Formula; Symmetry; Case; Method; Remark; Result
α-quartz silicon dioxide; -; complex formed by Ga substituting for Si and C substituting for O, charge 0, spin 1/2, about C1 symmetry, nucleus: O with 2 Si at 1.61 Å, 2.8 Å from the atom with the most spin; PBEsol on HSE06 geometries; -; "¹⁷O isotropic hyperfine coupling constant -3.86 MHz; anisotropic ¹⁷O hyperfine coupling constant b (A∥ = a + 2b) -2.80 MHz; electric quadrupole interaction constant eQV_zz/h of O-17 -4.16 MHz; atomic spin population (Voronoi partitioning) 0.017 electrons"
monoclinic HfO2; P21/c; S on O's site, charge -1, spin 1/2, on the O site with 3 Hf at a mean 2.08 Å, about C1 symmetry, nucleus: O with 3 Hf at 2.02 to 2.15 Å, 2.15 Å from the atom with the most spin; HSE; -; "¹⁷O isotropic hyperfine coupling constant -2.37 MHz; anisotropic ¹⁷O hyperfine coupling constant b (A∥ = a + 2b) -2.41 MHz; electric quadrupole interaction constant eQV_zz/h of O-17 1.66 MHz; η_EFG 0.68; atomic spin population (Voronoi partitioning) 0.053 electrons; integrated p spin density inside the atomic PAW sphere 0.003 electrons"
α-aluminium oxide; R-3c; complex formed by an Al monovacancy and N substituting for O, charge -3, spin 1/2, about C1 symmetry, nucleus: O with 3 Al at 1.76 to 1.85 Å, 2.7 Å from the atom with the most spin; DD-PBE0 on HSE06 geometries; -; "¹⁷O isotropic hyperfine coupling constant -8.35 MHz; anisotropic ¹⁷O hyperfine coupling constant b (A∥ = a + 2b) -2.65 MHz; electric quadrupole interaction constant eQV_zz/h of O-17 3.44 MHz; atomic spin population (Voronoi partitioning) 0.014 electrons"
InGaZnO4 (IGZO); P2/m; Ga monovacancy, Ga and Zn ordered in rows, charge -2, spin 1/2, about Cs symmetry, nucleus: O with 3 In at 2.09 to 2.10 Å, 3.22 Å from the atom with the most spin; r2SCAN on HSE06 geometries; "this charge is never the stable one; a lower, rearranged state exists; the state is in doubt; in a test radical the isotropic part was over 25% off the all-electron value"; "¹⁷O isotropic hyperfine coupling constant -8.84 MHz; anisotropic ¹⁷O hyperfine coupling constant b (A∥ = a + 2b) -7.32 MHz"
baddeleyite (zirconium oxide); -; F substituting for O, charge 0, spin 1/2, on the O site with 3 Zr at a mean 2.09 Å, about C1 symmetry, nucleus: O with 4 Zr at 2.14 to 2.29 Å, 2.14 Å from the atom with the most spin; PBEsol on HSE06 geometries; -; "¹⁷O isotropic hyperfine coupling constant 1.50 MHz; anisotropic ¹⁷O hyperfine coupling constant b (A∥ = a + 2b) -5.25 MHz; electric quadrupole interaction constant eQV_zz/h of O-17 0.34 MHz; atomic spin population (Voronoi partitioning) 0.064 electrons"
beta-Ga2O3; C2/m; Fe on Ga's site, charge +1, spin 2, on the Ga site with 6 O at a mean 2.00 Å, about C1 symmetry, nucleus: O with 2 Ga at 1.84 to 1.94 Å and 1 Fe at 1.96 Å, 1.96 Å from the atom with the most spin; DD-PBE0 on HSE06 geometries; the ground state is unsure; "¹⁷O isotropic hyperfine coupling constant -20.9 MHz; anisotropic ¹⁷O hyperfine coupling constant b (A∥ = a + 2b) -4.44 MHz; electric quadrupole interaction constant eQV_zz/h of O-17 4.53 MHz; atomic spin population (Voronoi partitioning) 0.181 electrons"